Calculated properties

Formula & Space group & System & Functional & Remark & Result & experiment \\
\hline
Cd6SSe2Te3 & P3m1 & - & r²SCAN & - & lowest ω_opt(Γ) (< 0 if imaginary) 19.07 cm^-1; mean phonon thermal conductivity κph at a temperature of 300 K 3.352 W m⁻¹ K⁻¹; κL perpendicular to c at 300 K 3.620 W m⁻¹ K⁻¹; isotropic average of the lattice thermal conductivity tensor at 300 K in the absence of isotopic disorder 3.390 W m⁻¹ K⁻¹ & - \\
nickel monosilicide (NiSi) & Pmmn & - & rev-vdW-DF2 & - & lowest ω_opt(Γ) (< 0 if imaginary) 178.7 cm^-1 & - \\
Hf4S3Se3Te2 & P3m1 & - & r2SCAN+rVV10 & - & electronic DOS in a window of about ±0.4 eV centered on the Fermi energy 0.206 states/eV per atom; Hill shear modulus 20.28 GPa; modulus of elasticity (Hill average) 50.42 GPa; elastic stiffness coefficient c11 113.8 GPa; elastic stiffness coefficient c12 22.74 GPa; elastic stiffness coefficient c13 9.52 GPa & - \\
ordered NaMg0.5Zn0.5BN2 & C222 & - & WC & - & atomic volume 14.7 Å³ per atom & - \\
AuInAt4 & I-4 & on the lattice of AgInAt4 & r2SCAN+SOC & - & calculated direct gap Eg,dir 0.367 eV & - \\
ordered In0.25Al0.5Ga0.25As0.5Sb0.5 & Pm & under biaxial strain of -1.5% in the (010) plane & r²SCAN & - & calculated E_gap 0.47 eV & - \\
zinc-blende mercury telluride & - & at p = 8 GPa & r²SCAN & - & calculated E_gap 0.00 eV & HgTe (zincblende, F-43m) at ambient pressure: band gap = 0.0 eV (298 K, zero-gap, direct) \\
CdBeSeTe & Pmm2 & - & revPBE0 & - & calculated direct gap Eg,dir 2.586 eV & - \\
RuMoZr2 & Fm-3m & - & HSE & - & calculated E_gap 0.00 eV & - \\
BiTiTe2 & P-6m2 & - & GGA-PBEsol & - & elastic stiffness coefficient c12 30.50 GPa; elastic stiffness coefficient c13 22.38 GPa; elastic stiffness coefficient c33 177.7 GPa; elastic stiffness coefficient c44 4.48 GPa; largest on-site spin moment 0.134 Bohr magnetons; Poisson's ratio from the Hill-averaged bulk and shear moduli 0.352 & - \\
Sn2Cr & I4/mmm & - & HSE & - & calculated direct gap Eg,dir 0.494 eV; Hill shear modulus 71.25 GPa; modulus of elasticity (Hill average) 177.4 GPa; elastic stiffness coefficient c11 199.8 GPa; elastic stiffness coefficient c12 71.47 GPa; elastic stiffness coefficient c13 86.81 GPa & - \\
Y2C electride & R-3m & +1.6% biaxial strain in the (0001) plane & HSE12s & - & electronic DOS in a window of about ±0.2 eV centered on the Fermi energy 0.613 states/eV per atom; avg. Fermi velocity vF 2.053 10⁵ m/s; energy difference ΔE with respect to the unstrained lattice 7.247 meV per atom; avg. in-plane stress (+ = tension) 3.113 GPa & - \\
ordered Hg0.25Mg0.75S0.5Se0.5 & Pmm2 & - & GW (G0W0 from r2SCAN) & - & calculated E_gap 2.68 eV & - \\
1T-tantalum diselenide & P-3m1 & +2% [1-100] uniaxial strain, lateral dimensions fixed & r2SCAN+rVV10 & - & electronic DOS in a window of about ±0.2 eV centered on the Fermi energy 0.549 states/eV per atom; avg. Fermi velocity vF 5.014 10⁵ m/s; energy difference ΔE with respect to the unstrained lattice 3.955 meV per atom; tension-positive uniaxial stress 2.656 GPa & - \\
IrRbTe2 & P-3m1 & - & GGA-PBEsol & doubtful & orientationally averaged electronic relative permittivity εr,∞ 12.48; mean phonon thermal conductivity κph at a temperature of 300 K 5.195 W m⁻¹ K⁻¹; κL perpendicular to c at 300 K 7.106 W m⁻¹ K⁻¹; κph ∥ c at 300 K 1.373 W m⁻¹ K⁻¹; isotropic average of the lattice thermal conductivity tensor at 300 K in the absence of isotopic disorder 5.280 W m⁻¹ K⁻¹; mean long-wavelength refractive index 3.532 & - \\
InAl4P5 & Cm & - & DSH & - & calculated E_gap 2.55 eV & - \\